First-principles data

[DFT (r2SCAN)] wurtzite CdSe in P63mc, (11-20) surface, atoms: as cut: semilocal ionization energy = 5.35 eV, electron affinity (semilocal DFT) = 4.26 eV [experimental value: CdSe (P63mc): ionisation energy 6.65 eV; CdSe (hexagonal, P63mc): electron affinity 4.95 eV]